Computed values

VMoC2 [R-3m], (10-10) surface, 4.3 Å film by vdW-DF-cx (remark: doubtful: it includes the strain energy of another functional's geometry) => surface energy 3.6 J/m²
KHg2(110) slab [Imma, #74], slab thickness = 10.8 Å by DFT-r2SCAN => surface energy 0.3 J/m²
chalcopyrite AgGaS2(110) slab [I-42d, #122], slab thickness = 4.1 Å by PET-MAD-S 1.6 (machine-learned potential) => surface energy 0.4 J/m²
Sc2GaAlN4 [P4/mmm], (110) surface, 6.5 Å film by DFT-PBEsol => surface energy 1.1 J/m²
4H-Cu [P63/mmc], (0001) surface, 6.2 Å film by DFT-PBE (remark: doubtful: it includes the strain energy of another functional's geometry) => surface energy 1.3 J/m² [measured: Cu (Fm-3m): mean surface energy 1.75 J/m² (in ultra high vacuum or helium)]
CoNiAl2(110) slab [P4/mmm, #123], slab thickness = 8.2 Å by MEAM (force field) => surface energy 1.5 J/m²
theta-Al2O3 [C2/m], (001) surface, 21.9 Å film by DFT-PBEsol => surface energy 1.7 J/m² [measured: Al2O3 (phase not stated): mean surface energy 0.9 J/m²]
GaP(0001) slab [R-3m, #166], slab thickness = 19.3 Å by rSCAN (remark: doubtful: it includes the strain energy of another functional's geometry) => surface energy 1.7 J/m² [measured: GaP (F-43m): surface energy 2 J/m² (single crystal, (111) face, indentation bend fracture)]
VRuO4(010) slab [Cmmm, #65], slab thickness = 13.3 Å by PET-MAD-S 1.6 (machine-learned potential) => surface energy 0.7 J/m²
Sr2PH(11-20) slab [P3m1, #156], slab thickness = 6.6 Å by PET-OMAD-S (machine-learned potential) => surface energy 0.6 J/m²
TaPbS2(11-20) slab [P63/mmc, #194], slab thickness = 5.1 Å by PET-OMAD-S (machine-learned potential) => surface energy 1.1 J/m²
Nb2AlC MAX phase(10-10) slab, slab thickness = 8.0 Å by DFT-r2SCAN => surface energy 2.9 J/m²
HfWCo2Si2(010) slab [Pmc21, #26], slab thickness = 14.1 Å by PET-OMat-S (machine-learned potential) => surface energy 2.5 J/m²
Te(001) slab [Pm-3m, #221], slab thickness = 12.8 Å by DFT-PBE => surface energy 0.1 J/m²
B2 AuMg [Pm-3m], (110) surface, 13.8 Å film by LDA (VWN) (remark: doubtful: it includes the strain energy of another functional's geometry) => surface energy 1.1 J/m²
In4GaAs2Sb3(010) slab [Cm, #8], slab thickness = 4.4 Å by SevenNet-0+D3(BJ) (machine-learned potential) => surface energy 0.5 J/m²
TiIrO4(010) slab [Cmmm, #65], slab thickness = 6.5 Å by MACE-MPA-0 (machine-learned potential) => surface energy 0.6 J/m²
PtPdSi2(010) slab [Pmn21, #31], slab thickness = 11.1 Å by PET-OMAD-S (machine-learned potential) => surface energy 1.7 J/m²
GeSiO4(010) slab [Cmmm, #65], slab thickness = 6.1 Å by DFT-r2SCAN => surface energy 1.0 J/m²
Cd2ZnSSe2(100) slab [I-4m2, #119], slab thickness = 8.4 Å by r2SCAN+D3(BJ) => surface energy 0.5 J/m²
PdNiSi [P3m1], (11-20) surface, 7.9 Å film by SevenNet-0 (machine-learned potential) => surface energy 1.1 J/m²
BaCP2 [R-3m], (10-10) surface, 7.5 Å film by DFT-PBEsol => surface energy 0.1 J/m²
MgZnTe2 [P3m1], (11-20) surface, 4.4 Å film by PBE+D3 => surface energy 0.4 J/m²
MoGeSi(110) slab [I4mm, #107], slab thickness = 9.2 Å by BLYP (remark: doubtful: it includes the strain energy of another functional's geometry) => surface energy 1.2 J/m²
NiAgCu2(10-10) slab [P-3m1, #164], slab thickness = 6.9 Å by DFT-PBE => surface energy 1.1 J/m²
NaH [Fm-3m], (110) surface, 10.2 Å film by r2SCAN+D3(BJ) (remark: doubtful: it includes the strain energy of another functional's geometry) => surface energy 0.6 J/m²
NiSi(010) slab [Pmmn, #59], slab thickness = 11.4 Å by DFT-r2SCAN => surface energy 1.8 J/m²
MgZnSe2(110) slab [P4/mmm, #123], slab thickness = 13.6 Å by DFT-r2SCAN (remark: doubtful: it includes the strain energy of another functional's geometry) => surface energy 0.3 J/m²
NaSbO2(001) slab [C2/c, #15], slab thickness = 4.4 Å by TPSS (remark: doubtful: it includes the strain energy of another functional's geometry) => surface energy 0.3 J/m²
W2MoSi6(100) slab [Fmmm, #69], slab thickness = 6.8 Å by DFT-r2SCAN (remark: doubtful: it includes the strain energy of another functional's geometry) => surface energy 2.4 J/m²
c-BN(110) slab, slab thickness = 6.4 Å by non-SCC DFTB+LJ (tight binding) => surface energy 1.8 J/m²
Ta2NbC3(100) slab [C2/m, #12], slab thickness = 20.0 Å by DFT-PBEsol => surface energy 1.8 J/m²